Mg4SiGe3P2As6 (P1), +0.75% uniaxial strain along [001] / PET-OMat-S (machine-learned potential) / energy difference ΔE with respect to the unstrained lattice 0.279 meV atom⁻¹ / axial stress under uniaxial loading (tensile positive) 0.508 GPa